DFT results

| crystal | case | theory | remark | impurity segregation energy from substitutional solution in bulk molybdenum, energetically most favourable site (negative if bound) [eV] |
|---|---|---|---|---|
| Ni at the Σ3 (110) twist grain boundary in bcc Mo | one solute atom per 0.84 nm² | RPBE | the same calculation in r2SCAN missed its lab check | -0.36 |